Q: What does r²SCAN give for TlGa(SeO₄)₂ (P321)?
A: The D_calc is 5.00 g cm⁻³, the signed distance to the hull of all other phases (positive above) is 58 meV/atom and the atomization energy per atom is 3.70 eV atom⁻¹.

Q: What does r²SCAN give for GaGe₂ (P4₂/ncm)?
A: The D_calc is 5.11 g cm⁻³, the atomization energy per atom is 3.37 eV atom⁻¹ and the total DOS at the Fermi energy is 0.354 per eV per atom.

Q: What does r2SCAN+rVV10 give for Na₅NiS₄ (I4̄2m)?
A: The D_calc is 2.23 g cm⁻³, the signed distance to the hull of all other phases (positive above) is 255 meV/atom and the atomization energy per atom is 3.11 eV atom⁻¹.

Q: What does r²SCAN give for Y₃Mn₂Co₁₃ (Cmmm)?
A: The D_calc is 7.39 g cm⁻³, the atomization energy per atom is 4.56 eV atom⁻¹ and the total DOS at the Fermi energy is 0.78 per eV per atom.